| Crystal | Symmetry | System | Theory | Remark | Result |
|---|---|---|---|---|---|
| diamond cubic silicon | - | Bi–C complex (Bi_Si–C_Si), net spin 1 μB at charge 0 and 0 μB at charge -1 | DD-r2SCAN | such values missed their lab check | relaxation energy (charge 0, from the geometry of charge -1) 0.14 eV; Huang Rhys factor (charge 0, from the geometry of charge -1) 5.2; effective phonon energy (charge 0, along the 0/-1 configuration coordinate) 28 meV; relaxation energy (charge -1, from the geometry of charge 0) 0.12 eV; Huang Rhys factor (charge -1, from the geometry of charge 0) 4.6; effective phonon energy (charge -1, along the 0/-1 configuration coordinate) 27 meV |
| 4H-SiC | P63mc | Sc on Si's site next to interstitial C, on the quasi-cubic site of Si, net spin 0 μB at charge +1 and 1 μB at charge 0 | HSE06 | such values missed their lab check | relaxation energy (charge +1, from the geometry of charge 0) 0.74 eV; Huang Rhys factor (charge +1, from the geometry of charge 0) 18; effective phonon energy (charge +1, along the +1/0 configuration coordinate) 38 meV; relaxation energy (charge 0, from the geometry of charge +1) 0.71 eV; Huang Rhys factor (charge 0, from the geometry of charge +1) 14; effective phonon energy (charge 0, along the +1/0 configuration coordinate) 45 meV |
| wurtzite aluminum nitride | - | vanadium dopant on an Al site, net spin 2 μB at charge 0 and 3 μB at charge -1 | r2SCAN | such values missed their lab check | relaxation energy (charge 0, from the geometry of charge -1) 0.74 eV; Huang Rhys factor (charge 0, from the geometry of charge -1) 8.4; effective phonon energy (charge 0, along the 0/-1 configuration coordinate) 81 meV; relaxation energy (charge -1, from the geometry of charge 0) 0.70 eV; Huang Rhys factor (charge -1, from the geometry of charge 0) 8.5; effective phonon energy (charge -1, along the 0/-1 configuration coordinate) 74 meV |
| rutile germanium dioxide | P4_2/mnm | Hg dopant on a Ge site (Hg_Ge), net spin 2 μB at charge 0 and 1 μB at charge -1 | HSE06 | such values missed their lab check | relaxation energy (charge 0, from the geometry of charge -1) 0.81 eV; Huang Rhys factor (charge 0, from the geometry of charge -1) 11; effective phonon energy (charge 0, along the 0/-1 configuration coordinate) 62 meV; relaxation energy (charge -1, from the geometry of charge 0) 0.86 eV; Huang Rhys factor (charge -1, from the geometry of charge 0) 12; effective phonon energy (charge -1, along the 0/-1 configuration coordinate) 66 meV |
| monoclinic hafnium oxide | P2_1/c | Mg–vacancy complex (Mg_Hf–V_O), on the O site with 4 Hf neighbours at a mean 2.20 Å, net spin 1 μB at charge -1 and 0 μB at charge -2, in a metastable form at charge -1 | r2SCAN | such values missed their lab check | relaxation energy (charge -1, from the geometry of charge -2) 0.95 eV; Huang Rhys factor (charge -1, from the geometry of charge -2) 29; effective phonon energy (charge -1, along the -1/-2 configuration coordinate) 26 meV; relaxation energy (charge -2, from the geometry of charge -1) 0.92 eV; Huang Rhys factor (charge -2, from the geometry of charge -1) 27; effective phonon energy (charge -2, along the -1/-2 configuration coordinate) 27 meV |
| HZO | Pc | F–H complex (F_O–H_i), on the O site with 1 Hf + 2 Zr neighbours at a mean 2.11 Å, net spin 0 μB at charge +2 and 1 μB at charge +1 | HISS | one charge is never the lowest (negative U); the pair isn't bound at some charges; such values missed their lab check | relaxation energy (charge +2, from the geometry of charge +1) 1.08 eV; Huang Rhys factor (charge +2, from the geometry of charge +1) 20; effective phonon energy (charge +2, along the +2/+1 configuration coordinate) 47 meV; effective phonon energy (charge +1, along the +2/+1 configuration coordinate) 44 meV |
| alpha-Al2O3 | R-3c | F on O's site next to a vacancy of O, net spin 1 μB at charge +2 and 0 μB at charge +1 | HSE06 | the pair isn't bound at some charges; such values missed their lab check | relaxation energy (charge +2, from the geometry of charge +1) 1.70 eV; Huang Rhys factor (charge +2, from the geometry of charge +1) 28; effective phonon energy (charge +2, along the +2/+1 configuration coordinate) 54 meV; relaxation energy (charge +1, from the geometry of charge +2) 1.63 eV; Huang Rhys factor (charge +1, from the geometry of charge +2) 27; effective phonon energy (charge +1, along the +2/+1 configuration coordinate) 53 meV |
| β-silicon nitride | P6_3/m | Hf–vacancy complex (Hf_Si–V_N), on the N site with 3 Si neighbours at a mean 1.73 Å, net spin 0 μB at charge -1 and 1 μB at charge -2, in a metastable form at charge -2 | DD-r2SCAN | such values missed their lab check | relaxation energy (charge -1, from the geometry of charge -2) 0.70 eV; Huang Rhys factor (charge -1, from the geometry of charge -2) 13; effective phonon energy (charge -1, along the -1/-2 configuration coordinate) 45 meV; relaxation energy (charge -2, from the geometry of charge -1) 0.68 eV; Huang Rhys factor (charge -2, from the geometry of charge -1) 12; effective phonon energy (charge -2, along the -1/-2 configuration coordinate) 45 meV |